Calculated properties

crystal & space group & functional & result \\
\hline
CdGaSbS & R3m & mBJ & hole eff. mass (directional harmonic avg.) 0.193 m_e \\
Li2ThGeSe3S & Pm & DD-r2SCANH & calculated E_gap 2.0 eV \\